the gas-phase dissociation TeMe(NCO)⁺ → TeMe + NCO⁺ was studied in ωB97M-V//ωB97X-D3(BJ) (remark: not checked against measurements), where its energy of dissociation at 0 K equals 6.00 eV.